DFT results

HSE06-D3(BJ) on r²SCAN+rVV10 geometries predicts that AbC CaB-stacked PtSSe on ZrS2, with PtSSe ordered S-Pt-Se from the bottom (registry given bottom first, anions in caps, strained to a shared lattice constant a) (remark: not checked against measurements; sensitive to the layer spacing, which this method didn't relax) has a total energy relative to the AbC AbC-stacked bilayer of 155.37 meV per unit cell.